monoclinic Na$_{4}$BeH$_{6}$ (Cc) was studied in r²SCAN, where its valence-band separation E$_{v1}$ − E$_{v2}$ equals 0.05 eV.

Li4NH (I41/a) was studied in r²SCAN, where its valence-band separation E$_{v1}$ − E$_{v2}$ equals 0.00 eV.

rhombohedral Fr$_{3}$Ag$_{3}$Bi$_{2}$ (R$\bar{3}$m) was studied in r2SCAN+rVV10, where its valence-band separation E$_{v1}$ − E$_{v2}$ equals 0.12 eV.

Within r²SCAN, orthorhombic CsCdHfF$_{7}$ (Cmcm) is found to have a valence-band separation E$_{v1}$ − E$_{v2}$ of 0.00 eV.

Si (P21/m) was studied in r²SCAN, where its valence-band separation E$_{v1}$ − E$_{v2}$ equals 0.00 eV.

triclinic C$_{10}$H$_{16}$N$_{2}$O$_{7}$ (P1) was studied in r2SCAN+rVV10, where its valence-band separation E$_{v1}$ − E$_{v2}$ equals 0.32 eV.

Within r²SCAN, cubic MgTiF$_{6}$ (Fm$\bar{3}$m) is found to have a valence-band separation E$_{v1}$ − E$_{v2}$ of 0.00 eV.

C17H13F4NOS (P-1) was studied in r2SCAN+rVV10, where its valence-band separation E$_{v1}$ − E$_{v2}$ equals 0.06 eV.

triclinic C$_{30}$H$_{32}$N$_{2}$O$_{2}$S$_{2}$Si$_{2}$ (P$\bar{1}$) was studied in r2SCAN+rVV10, where its valence-band separation E$_{v1}$ − E$_{v2}$ equals 0.19 eV.

monoclinic Sr$_{4}$BiSbBr$_{2}$ (P2/m) was studied in r2SCAN+rVV10, where its valence-band separation E$_{v1}$ − E$_{v2}$ equals 0.01 eV.

Within r2SCAN+rVV10, triclinic C$_{6}$H$_{8}$AgIN$_{2}$ (P$\bar{1}$) is found to have a valence-band separation E$_{v1}$ − E$_{v2}$ of 0.20 eV.

Within r2SCAN+rVV10, monoclinic ordered Ca$_{3}$Sb$_{1.5}$P$_{0.5}$ (P2$_{1}$/c) is found to have a valence-band separation E$_{v1}$ − E$_{v2}$ of 0.04 eV.

Within r2SCAN+rVV10, tetragonal Cs$_{3}$PaTe$_{8}$ (I$\bar{4}$2m) is found to have a valence-band separation E$_{v1}$ − E$_{v2}$ of 0.34 eV.

monoclinic Na$_{2}$BiAsSe$_{4}$ (P2/m) was studied in r2SCAN+rVV10, where its valence-band separation E$_{v1}$ − E$_{v2}$ equals 0.15 eV.

triclinic C$_{3}$H$_{9}$N$_{3}$O$_{3}$ (P$\bar{1}$) was studied in r2SCAN+rVV10, where its valence-band separation E$_{v1}$ − E$_{v2}$ equals 0.00 eV.

beta-Li3N (P63/mmc) was studied in r²SCAN, where its valence-band separation E$_{v1}$ − E$_{v2}$ equals 0.00 eV.

Within r2SCAN+rVV10, triclinic C$_{12}$H$_{23}$BrO$_{3}$ (P$\bar{1}$) is found to have a valence-band separation E$_{v1}$ − E$_{v2}$ of 0.00 eV.

monoclinic GeCl$_{2}$ (C2/c) was studied in r2SCAN+rVV10, where its valence-band separation E$_{v1}$ − E$_{v2}$ equals 0.49 eV.

Within r2SCAN+rVV10, triclinic (H$_{3}$O)Br·2H$_{2}$O (P1) is found to have a valence-band separation E$_{v1}$ − E$_{v2}$ of 0.16 eV.

C13H9FN2O4 (P21) was studied in r2SCAN+rVV10, where its valence-band separation E$_{v1}$ − E$_{v2}$ equals 0.00 eV.

monoclinic Na$_{3}$GaSe$_{3}$ (P2$_{1}$/c) was studied in r2SCAN+rVV10, where its valence-band separation E$_{v1}$ − E$_{v2}$ equals 0.00 eV.

monoclinic KCeAgTe$_{3}$ (P2$_{1}$/m) was studied in r2SCAN+rVV10, where its valence-band separation E$_{v1}$ − E$_{v2}$ equals 0.34 eV.

triclinic K$_{3}$AlAs$_{2}$ (P$\bar{1}$) was studied in r2SCAN+rVV10, where its valence-band separation E$_{v1}$ − E$_{v2}$ equals 0.04 eV.

triclinic Cs$_{2}$ZnP$_{2}$Se$_{6}$ (P$\bar{1}$) was studied in r2SCAN+rVV10, where its valence-band separation E$_{v1}$ − E$_{v2}$ equals 0.00 eV.